harmonic transition-state theory on rev-vdW-DF2 gives the reaction Ni(CH2CHCH2)(Cp)* → Ni(CH2CHCH2)* + (Cp)* on Ni/Si-terminated NiSi(111) precovered with 5.2 Cl per nm² (simulation cell of 1.16 nm² in the surface plane) (remark: this method missed its lab check on clean surfaces' barriers; the saddle has no imaginary mode on a rigid slab; the layer rearranges into a higher form than its reference, and a lower one may exist; the search may have missed a lower arrangement of the layer; DFT didn't follow the whole path; may be too fast, as any rise to the separated fragments isn't counted) a log10 k$_f$(200 °C) in s⁻¹ of 4.3, a log10 k$_f$(300 °C) in s⁻¹ of 5.4, a log10 k$_f$(400 °C) in s⁻¹ of 6.2 and a log10 of the reactive uptake coefficient at 300 °C, excluding site blocking by the layer of -6.0.

hybrid DFT (HSE06) gives $\mathrm{Rh_{Mg}}$ in cubic ordered Mg$_{0.75}$Cd$_{0.25}$Te [P$\bar{4}$3m] (alloy with an ordered atomic arrangement) an emission linewidth at 300 K for hole capture by the -1 charge state of 0.31 eV.

DD-r²SCAN gives Mg on Zr's site in monoclinic ZrO2 [P21/c] (net spin 1 μB at charge -1 and 0 μB at charge -2) (remark: one charge is never the lowest (negative U); the host also self-traps holes; from an extrapolated curve; such barriers missed their lab check, and real ones can be far lower) a classical hole-capture energy barrier from the crossing of the configuration-coordinate curves, initial charge -2 of 0.01 eV and a hole capture barrier from Marcus theory (initial charge state -2) of 0.00 eV.

r²SCAN+rVV10 on rev-vdW-DF2 geometries predicts that an ordered monolayer of the phosphonic acid C6H7O3P (R-PO(OH)2 → RPO3H* + H*, R = phenyl, H* on a surface anion) on bare (110)-oriented RuO$_2$ surface (remark: this kind of calculation missed its lab check; r2SCAN+rVV10's magnetism here may be an artefact; at one density or more, not every molecule is bonded to the surface; at one density or more, protons moved, so the layer isn't quite the equation's product; at one density or more, without spin, though the layer may be magnetic) has a SAM packing density with the lowest energy per adsorbate (2.55 vs 3.4 vs 5.1) of 2.55 molecules/nm².

r²SCAN on r²SCAN+rVV10 geometries predicts that a C atom (bonded to H, O and 2 C; one of 4 alike) of intact adsorbed Ti(OiPr)4 on bare, unpassivated (001) surface of the C54 polymorph of TiSi$_2$ (adsorbed at an areal density of 0.64/nm²) (remark: the thin slab distorts; the surface is metastable, as it has a lower form) has a Bader atomic charge q(C) in the electronic ground state of 0.50 e, a Bader charge on C in the core-hole state, including the charge of the hole of -0.60 e, a ΔN$_{Bader}$ of the adsorbate (core-hole state minus ground state, overestimates charge transfer) of 0.56 and an initial-state C 1s CLS range over like atoms (max − min) of 0.06 eV.

hybrid DFT (HSE06) gives an O vacancy with 2 H added, near the interface between amorphous HfO$_2$ and the amorphous SiO$_2$ beneath it (model 2) (within non-crystalline HfO$_2$, 1.0 Å from interface no. 1) (remark: one site in one model; the passivant doesn't stay bonded at the defect; this method missed its lab check) an isotropic part of the 177Hf hyperfine tensor at the atom with the largest spin, charge state +3 of 626.7 MHz.

DFT (PBEsol) gives the solute Ru on the (111) surface of cubic Ir [Fm$\bar{3}$m] (stepped (332) slab, no reconstruction, step type: B (close-packed, triangular microfacet), terrace width: 12.5 Å, coverage: 1 Ru per 8.1 Å of step, adatom site: terrace hcp) a magnetic moment on the Ru atom of 0.0 Bohr magnetons.

rev-vdW-DF2 gives an ordered monolayer of the thiol C8H18S (R-SH → RS* + H*, R = octyl, H* on a surface anion) on bare tetragonal SrTiO3(001), TiO2-ended (3.3 molecules per nm², 1 per cell) (remark: this kind of calculation missed its lab check; such tilts were far too large) a θ$_{tilt}$ of the chains (vs surface normal) of 52 deg.

r²SCAN with HSE06 band edges predicts that $\mathrm{Ag_{i}}$ in zincblende BN (at the chemical-potential limit giving the lowest formation energy, Δμ(Ag) = 0 eV (elemental reference)) (remark: a lower state may be missing; not converged with the cell's size; not checked against measurements) has a formation energy in the 0 charge state with the Fermi level at the valence band maximum of 19.98 eV and a formation energy in the -2 charge state with the Fermi level at the valence band maximum of 28.95 eV.

DFT (r2SCAN) predicts that a Ga vacancy near the interface of pseudomorphic Al0.25Ga0.75N on GaN(0001) (3.6 Å into the GaN from interface 1, the Ga face, (0001), of GaN against Al0.25Ga0.75N, at a site bonded to 4 N, Fermi level at the VBM of GaN, against α-Ga) (remark: one site in one model; the defect moves or rebonds away from this site; includes a wider rearrangement of the stack; not checked against measurements) has a defect formation energy in charge state +4 of 7.48 eV.

DFT (r2SCAN) gives Ca and Zr co-doped wurtzite GaN (16.7% and 16.7% of cation sites, respectively) ((0001)-oriented film at 0% biaxial strain, single Ga$_{32}$Ca$_8$Zr$_8$N$_{48}$ special quasirandom structure) (remark: not checked against measurements) a unit-cell dimension a of 3.363 angstrom and a lattice constant c of 5.307 angstrom.

transition-state theory with Eckart tunneling on ωB97M-V//ωB97X-D3(BJ) gives the gas-phase protolysis Hf(N(CH3)2)3Cp + CH3OH → Hf(N(CH3)2)2(CH3O)Cp + HN(CH3)2 (remark: this method missed its lab check on rates; a lower saddle may exist; overstated, as the saddle lies below the reactants) a base-10 logarithm of the high-pressure-limit probability of reaction per collision at 100 °C of -3.6, a base-10 logarithm of the high-pressure-limit probability of reaction per collision at 200 °C of -4.2, a base-10 logarithm of the high-pressure-limit probability of reaction per collision at 300 °C of -4.6 and a base-10 logarithm of the high-pressure-limit probability of reaction per collision at 400 °C of -4.8.

LAK on r²SCAN geometries gives a Ga atom (bonded to 4 O; 3.26 Å from the defect) at interstitial H (charge -1; as a hydroxyl; nearest metals Ga at 2.4 Å, In at 2.5 Å, In at 2.6 Å, Ga at 3.1 Å and In at 3.2 Å) in In-Ga-O in the amorphous phase (In:Ga at. ratio 1:1) (remark: such values missed their lab check; a learned potential made the glass; metals trap two of the electrons, and in HSE06 such forms are almost never as stable as charge +1; includes a lasting rearrangement of the glass) a gallium-71 quadrupolar coupling C_Q of -18.3 MHz.

r²SCAN-D4//ωB97X-D3(BJ) predicts that the gas-phase ion-pair formation e⁻ + SiEt(NMe2) → SiEt⁻ + NMe2⁺ (rearranged) + e⁻ (remark: not checked against measurements) has a 0 K thermochemical limit for the reaction of 8.68 eV.

DFT (r2SCAN) predicts that interstitial O at the Ga core of the perfect 60° dislocation in cubic GaAs [F$\bar{4}$3m] (Burgers vector 1/2⟨110⟩, line along ⟨110⟩, glide plane (111), core structure: glide set, with a 5/7 ring and a single period, one defect per 16.0 Å of line) (remark: this method missed its lab check in Si) has a binding energy to the dislocation (positive = attractive) at a Fermi level 0.16 eV above the VBM of 2.30 eV and a binding energy to the dislocation (positive = attractive) at a Fermi level 0.72 eV above the VBM of 2.30 eV.

DFT (r2SCAN) gives $\mathrm{Cu_{Ti}}$ in anatase TiO$_2$ (overall spin moment 5 μB when the defect charge is +2, 4 μB when it is +1) (remark: the same atoms are lower as another defect; such values missed their lab check) an effective phonon energy ħΩ in charge state +2, along the +2/+1 configuration coordinate of 30 meV, an E(q = +1, R$_{eq}$ of q = +2) − E(q = +1, R$_{eq}$ of q = +1) of 0.83 eV, a S (q = +1, from the q = +2 geometry) of 19, an effective phonon energy ħΩ in charge state +1, along the +2/+1 configuration coordinate of 36 meV and a PL band width W(0 K) for electron capture by the +2 state of 0.47 eV.

DFT (PBEsol) gives $\mathrm{v_{N}}$-mediated $\mathrm{F_{N}}$ diffusion in rocksalt ZrN [Fm$\bar{3}$m] (path: the lowest for long-range travel) (remark: not checked against measurements) a lowest principal value of the migration dipole tensor, P$_{saddle}$ − ⟨P$_{ground}$⟩ with the ground state averaged over its orientations (positive when it dilates the lattice) of 4.0 eV, an intermediate principal value of the saddle-point elastic dipole tensor relative to the orientation-averaged ground state (positive = expansive) of 9.3 eV and a largest principal value of the saddle-point elastic dipole tensor relative to the orientationally averaged ground-state dipole tensor (positive for lattice expansion) of 18.5 eV.

transition-state theory on PBEsol predicts that Sb/Pt(111) (single adatom, B step, triangular microfacet) (remark: the same calculation in r2SCAN+rVV10 missed its lab check on barriers) has a rate constant k(25 °C) per path for hops along the step's lower edge of 110 s⁻¹, a rate constant k(100 °C) per path for hops along the step's lower edge of 12000 s⁻¹, a rate constant k(250 °C) per path for hops along the step's lower edge of 2.5e+06 s⁻¹ and a rate constant k(400 °C) per path for hops along the step's lower edge of 4.8e+07 s⁻¹.

hybrid DFT (HSE06) predicts that $\mathrm{Na_{Al}}$ in w-AlN (charge -1, spin 1/2, about Cs symmetry, nucleus: Al with 4 N at 1.87 to 1.88 Å, 1.88 Å from the atom with the most spin, mean of 2 alike) has an aluminum-27 nuclear quadrupole coupling eQV_zz/h of 4.14 MHz, a quadrupolar asymmetry parameter η$_Q$ of 0.73, a ∫(ρ↑ − ρ↓) dV over the atom's Voronoi cell of -0.003 electrons, a PAW-sphere s spin population of the atom of -0.003 electrons, a p-projected spin magnetization within the atom's PAW sphere of -0.006 electrons and a d-orbital spin population in the atom's PAW sphere of 0.004 electrons.

HSE06 on r²SCAN geometries gives an O atom (bonded to 4 Zn; 3.13 Å from the defect) at an O vacancy (charge 0; the missing O was bonded to 1 In and 3 Zn; nearest metals In at 2.1 Å, Zn at 2.2 Å, Zn at 2.5 Å, Zn at 2.7 Å and Zn at 3.1 Å) in In-Zn-O in the amorphous phase (In:Zn at. ratio 1:5) (remark: such values missed their lab check; a learned potential made the glass; it may ionize in a larger cell; the sign means little, as η is near 1) a ¹⁷O QCC (C_Q) of -2.34 MHz.

optB88-vdW//rev-vdW-DF2 gives SiHCl$_3$* on CsCl-structured RuSi(110), Ru/Si-terminated, precovered with 7.2 Cl nm⁻² (simulation cell of 0.97 nm² in the surface plane) (remark: the same calculation in rev-vdW-DF2 missed its lab check on clean surfaces; an adsorbed state may be short-lived; it may split as it lands; it binds differently on the clean surface) a change in adsorbate binding energy from the clean surface (positive = weakened, negative = strengthened) of -0.09 eV.

RPBE//rev-vdW-DF2 gives the reaction CH3CH2I* → CH2CH2I* + H* on Mo(110) precovered with 4.5 N(CH3)2 per nm² (1.12 nm² cell) (remark: the program warned about an electronic state; the layer rearranges into a higher form than its reference, and a lower one may exist; a lower path, on which other bonds change too, may exist; a reactant or product has no intact minimum; the reactant is unbound in this method, so this means little) an intrinsic activation energy of the surface step, from the adsorbed reactant of 1.17 eV.

DFT (r2SCAN) gives an O atom (bonded to 1 In and 2 Ga; 2.97 Å from the defect) at interstitial H (charge -1; as H on metal; nearest metals In at 1.9 Å, In at 1.9 Å, Ga at 3.2 Å, Ga at 3.3 Å and Ga at 3.3 Å) in amorphous In-Ga-Zn-O (In:Ga:Zn = 3:1:1) (remark: such values missed their lab check; a learned potential made the glass; usually not the lowest form at this charge) a ¹⁷O QCC (C_Q) of 4.39 MHz and a η$_Q$ of 0.75.

RPBE on r²SCAN geometries predicts that the recoil ejection of TiO2 from the surface of initially clean TiN(100) in which N is replaced by 2 O, 1.4 per square nanometre (outward-normal kick to the whole TiO$_2$ group incl. shared ligands, 4 Ti-N and 4 O-Ti bonds to the surface, Ti 1.65 Å below the highest atom, 0.71 nm² cell, 0 K) (remark: not checked against measurements) has a ΔE for removal of neutral TiO$_2$ to infinity (all atoms frozen) of 9.76 eV.

TASK on r²SCAN geometries predicts that substitutionally Mo-doped MgZnO$_2$ (Pmc21, 6.25% of Zn sites, 1.3×10²¹ cm⁻³) (ordered alloy, periodic array of neutral dopants, at the undoped r2SCAN lattice, site symmetry 1, no spin-orbit coupling) (remark: not checked against measurements; another form is close in energy, and other methods may prefer it) has a theoretical mean energy of the third-lowest majority-spin Mo d level in the gap (above the valence band edge) of 2.87 eV, a theoretical bottom of the third-lowest majority-spin Mo d level in the gap (above the valence band edge) of 2.80 eV, a theoretical top of the third-lowest majority-spin Mo d level in the gap (above the valence band edge) of 2.89 eV, a filling of the third-lowest majority-spin Mo d level in the gap of 100 % and a share on Mo of the third-lowest majority-spin Mo d level in the gap of 60 %.

DFT (r2SCAN) gives cubic Mo$_3$Si [Pm$\bar{3}$n] (Cr$_3$Si-type phase, under pure shear stress on (011) along [100]) (remark: past the first instability in r2SCAN) an elastic strain energy per atom at a shear strain of 28% of 365.7 meV per atom, an elastic strain energy per atom at a shear strain of 29.7% of 401.9 meV per atom, an elastic strain energy per atom at a shear strain of 31.5% of 440.7 meV per atom and an elastic strain energy per atom at a shear strain of 35% of 513.1 meV per atom.

HISS predicts that the ($\mathrm{Ag_{Zn}}$ + $\mathrm{v_{Zn}}$) complex in wurtzite ZnO [P6$_3$mc] (overall spin moment 2 μB when the defect charge is +1, 1 μB when it is 0) (remark: the spin is unsure) has an offset ΔQ of the potential energy curve minima for charge states +1 and 0 of 3.33 amu^½ Å and a largest atom displacement on changing charge state, +1/0 of 0.21 angstrom.

RPBE//r²SCAN+rVV10 gives the etch step NF3(g) → 2 F (each on 1 Sn) + NF (on 1 O) (NF3 breaking its N-F bond) on bare rutile SnO$_2$(110) slab (periodic slab with a lateral area of 1.29 nm²) (remark: not checked against measurements; sensitive to the slab's thickness) an activation energy from the adsorbed state of 0.22 eV, a ΔE‡ measured from the separated reactants of 0.36 eV, an energy barrier for the reverse reaction of 2.99 eV and an overall barrier height (largest energy of any state relative to any preceding state) of 0.36 eV.

ωB97X-D3(BJ) predicts that the product complex of the vapor-phase ligand redistribution TaH(CH$_3$)$_2$Cl$_2$ + BH$_3$ → TaH$_2$(CH$_3$)Cl$_2$ + BH$_2$CH$_3$ (singlet state) has a separation of the boron and carbon atoms between which the reaction forms a bond of 1.57 angstrom and a Mayer bond order of the B–C bond formed in the reaction of 1.25.

PBEsol on r²SCAN geometries predicts that vacancy-mediated germanium diffusion in hexagonal MoC [P$\bar{6}$m2] (substituting for C, as a complex with a vacant C site) (remark: not checked against measurements) has an E$_b$(solute–vacancy), with E$_b$ > 0 for attraction of 0.21 eV.

transition-state theory on r²SCAN+rVV10 with RPBE's prefactor predicts that an isolated Co adatom on Co(0001) with in-surface Ga at a concentration of 1/4 ML (remark: not checked against measurements; the added element's arrangement is assumed) has a hopping rate per path in the easiest direction at 25 °C of 7800 s⁻¹, a hopping rate per path in the easiest direction at 100 °C of 410000 s⁻¹, a hopping rate per path in the easiest direction at 250 °C of 3.7e+07 s⁻¹ and a hopping rate per path in the easiest direction at 400 °C of 4.5e+08 s⁻¹.

RPBE//r²SCAN+rVV10 predicts that the etch step (*Si)SiF3 + Br(g) → *Si• + SiBrF3(g) (Br• breaking the last Si-Si back bond; once the site has reacted with 2 F2) on Si(100)-(2×1), with one F on each dimer atom (1.18 nm² cell) (remark: r2SCAN+rVV10 missed its lab check on barriers; a barrierless path may exist; semilocal DFT tends to lower or remove radicals' barriers; without the halogen atom's spin-orbit coupling) has an energy of the TS referenced to the separated reactants of 0.41 eV.